DFT results

Formula & Space group & Method & ħω_p [eV] & rms band velocity at the Fermi level [×10⁵ m/s] & ρ·λ [×10⁻¹⁶ Ω m²] & Lowest plasma frequency ωp [eV] & Drude plasma energy (maximum over directions) [eV] & ρ0λ along the best axis [×10⁻¹⁶ Ω m²] \\
\hline
CoLa2Mg4Rh & Amm2 & r²SCAN & 2.90 & 3.56 & 22.6 & 2.36 & 3.60 & 15.7 \\
BNbW & Cmcm & r²SCAN & 4.52 & 5.87 & 15.4 & 4.40 & 4.75 & 13.8 \\
La5AuGe2 & I4/mcm & r²SCAN & 1.96 & 2.49 & 34.9 & 1.81 & 2.22 & 30.1 \\
Ba8InPd2Rh & P2/m & r²SCAN & 1.53 & 2.72 & 60.3 & 1.37 & 1.79 & 43.8 \\
Zr9W4Ni & P63/mmc & r²SCAN & 1.92 & 1.78 & 26.0 & 1.84 & 2.07 & 22.3 \\
Ni5Ru & Cmmm & r²SCAN & 5.09 & 3.78 & 9.34 & 4.82 & 5.53 & 8.43 \\
AsP4Sc5 & I4/m & r²SCAN & 2.70 & 7.31 & 49.9 & 2.67 & 2.72 & 49.3 \\
As4NiRh3Y2 & P-4m2 & r²SCAN & 3.36 & 3.56 & 18.0 & 2.28 & 3.78 & 14.7 \\